Computed values

Calculations on solid hydrogen peroxide (H2O2) (P41212) (compare: mixture) with LDA against the same mixture yield an energy in LDA above the mixture of its competing phases of 235 meV per atom.
With LDA against the same mixture, we obtain for Ba2La3As4 (R-3m) (compare: mixture) an energy in LDA above the mixture of its competing phases of 35 meV per atom.
Calculations on KBaNbO4 (C2/m) (compare: mixture) with LDA against the same mixture yield an energy in LDA above the mixture of its competing phases of 61 meV per atom.
Calculations on KO3 (potassium ozonide) (I4/mcm) (compare: mixture) with LDA against the same mixture yield an energy in LDA above the mixture of its competing phases of 29 meV per atom.
Calculations on MAX-phase Mo2GaC (compare: mixture) with LDA against the same mixture yield an energy in LDA above the mixture of its competing phases of 26 meV per atom.
With LDA against the same mixture, we obtain for LiPtAl2 (Fm-3m) (compare: mixture) an energy in LDA above the mixture of its competing phases of -28 meV per atom.
Calculations on Ta4MnB5 (Cmcm) (compare: mixture) with LDA against the same mixture yield an energy in LDA above the mixture of its competing phases of 42 meV per atom.
With LDA against the same mixture, we obtain for BeMnO2 (P-4m2) (compare: mixture) an energy in LDA above the mixture of its competing phases of -24 meV per atom.
Calculations on NaOs2P2 (I4/mmm) (compare: mixture) with LDA against the same mixture yield an energy in LDA above the mixture of its competing phases of 38 meV per atom.
Calculations on Ba3Ge7S17 (P1) (compare: mixture) with LDA against the same mixture yield an energy in LDA above the mixture of its competing phases of 20 meV per atom.
With LDA against the same mixture, we obtain for Be6B2O9 (P21) (compare: mixture) an energy in LDA above the mixture of its competing phases of 9 meV per atom.
With LDA against the same mixture, we obtain for half-Heusler YNiBi (F-43m) (compare: mixture) an energy in LDA above the mixture of its competing phases of -103 meV per atom.